Computed values

Hf$_4$Co$_7$Ge$_6$ in No. 229
functional: PBEsol
lattice constant a: 7.739 Å
density: 11.19 g/cm³
mean distance to the nearest neighbour: 2.479 Å
shortest distance from Co to its first shell of neighbours: 2.395 Å
longest distance from Co to its first shell of neighbours: 2.458 Å

ordered Zr$_{0.4}$Ti$_{0.6}$N in No. 12, -0.75% isotropic strain within the (001) plane
functional: PBE
lattice constant a: 10.26 Å
lattice constant b: 3.085 Å
lattice constant c: 7.658 Å
density: 6.225 g/cm³
mean distance to the nearest neighbour: 2.140 Å
shortest distance from Ti to its first shell of neighbours: 2.105 Å